First-principles data

[DFT (PBEsol)] K3AuSeS [R3c, no. 161]: enthalpy of formation = -0.95 eV/atom